Simulation summary

Task: estimate the r²SCAN result for Y2CoCuGe4 [Amm2].
Answer: ΔHf -0.60 eV atom⁻¹

Q: What does r²SCAN give for In3Sr7N2 [Cmmm]?
A: The ΔHf is -0.63 eV atom⁻¹.